At the HSE06 level, a (10-10) thin film of TaW6 (~10 Å slab cut parallel to {541} of the cubic parent structure, with Mo occupying the outermost W sites) shows a work function of 4.5 eV.

According to HSE06, the (10-10) surface of Zr3Au3Cu2 (P-62m) (5.9 Å film) has a work function of 3.8 eV.

According to r2SCAN, a (101) slab of tetragonal AgY3Zn2 (P4/mmm) (13.4 Å thin film) has a work function of 3.4 eV.

At the HSE06 level, a (10-10) slab of hexagonal Ga3RhSc3Si2 (P-62m) (22.6 Å thin film) shows a work function of 3.6 eV.